Computed values

With r2SCAN, we obtain for Pt$_{4}$Rh$_{2}$Ni$_{3}$ [C2/m, monoclinic] a d ln M/d ln V of 1.92 and a bulk modulus B of 236 GPa.

With r2SCAN, we obtain for Zn$_{2}$AgPt$_{9}$ [P4/mmm, tetragonal] a CIE L* of 86, a color coordinate a* of 1, a b* value of 5 and a C*$_{ab}$ of 5.

With r2SCAN, we obtain for Al$_{11}$Mg$_{18}$ [Cm, monoclinic] a C11 of 101 GPa, a C12 of 26.9 GPa, a C13 of 29.2 GPa, a C22 of 85.5 GPa, a C23 of 46.4 GPa and a C33 of 82.6 GPa.

With r2SCAN, we obtain for Mo$_{3}$Dy$_{2}$Si$_{4}$ [P2$_{1}$/c, monoclinic] a modulus of elasticity in shear of 106 GPa, a modulus of elasticity of 262 GPa, a Poisson's coefficient ν of 0.24, a D$_{calc}$ of 8.02 g/cc, a bulk modulus B of 166 GPa and an A$_{U}$ of 0.08.

Calculations on In$_{7}$Pt$_{2}$Ce [I4/mmm, tetragonal] with r2SCAN yield a D$_{calc}$ of 9.47 g/cc.

When VO2 (monoclinic, P21/c) is measured, the density is 4.65 g/cm³ (X-ray density). With r2SCAN+U, we obtain for vanadium dioxide (VO$_{2}$) [P-1, triclinic] an energy above the ground-state hull of 30 meV per atom and a D$_{calc}$ of 3.91 g/cc.

With r2SCAN+rVV10, we obtain for La$_{6}$Si$_{2}$Te$_{3}$S [C2/m, monoclinic] (remark: metallic, and in good metals electrons carry most of the heat) a Pugh's ratio B/G of 1.79, a speed of longitudinal sound waves of 4.35 km/s, a sound velocity v$_{T}$ (shear mode) of 2.46 km/s, a mean acoustic wave velocity of 2.74 km/s, a Debye temperature of 259 K and a minimum lattice thermal conductivity of 0.52 W m-1 K-1.

Calculations on Al$_{11}$RhMg [C2/m, monoclinic] with r2SCAN yield an imaginary part of the interband dielectric function at 3 eV of 14 and an imaginary part of the interband dielectric function at 5 eV of 4.0.